Calculated properties

Task: estimate the r2SCAN+D3(BJ) result for Sc2In2Se5S (space group Cm).
Answer: volume 26.0 Å³/atom